DFT-PBEsol run on monoclinic Ni3AgSn2Bi intermetallic (Cm) finished: volume = 17.5 A^3/atom
DFT (LDA) run on tetragonal vanadium sulfide (V2S) (P4/nmm), 2D sheet, layer number N = 1 finished: density of states N(E) averaged over approximately EF ± 0.2 eV = 0.846 states/eV per atom
vdW-DF-C09 run on hexagonal Y3IrAu2In3 intermetallic (P-62m), (10-10) face, 13.2 Å thick layer finished: density of states N(E) averaged over approximately EF ± 0.2 eV = 0.791 states/eV per atom
DFT-PBEsol run on Sc5Pt4Sn (P4/mmm) finished: density of states N(E) averaged over approximately EF ± 0.2 eV = 0.644 states/eV per atom
DFT-HSE06 run on tetragonal francium rubidium niobium telluride (Fr2RbNbTe4) (I-42m), (100) face, 9.2 Å thick layer (remark: doubtful: the cells may differ in a second way, such as a distortion that only some of them made, so their differences needn't come from the stated change) finished: surface formation energy = 0.11 J/m^2
DFT-PBEsol run on Zr2TaGe2 (P4/mbm), (100) surface, 3.5 Å film finished: density of states N(E) averaged over approximately EF ± 0.2 eV = 1.531 states/eV per atom
DFT (LDA) run on tetragonal Sr4CaZn intermetallic (P4/mmm) finished: density of states N(E) averaged over approximately EF ± 0.4 eV = 1.035 states/eV per atom
DFT-r2SCAN run on orthorhombic RbAgH2Br4(010) surface (I222), 12.1 Å thick layer finished: surface formation energy = 0.08 J/m^2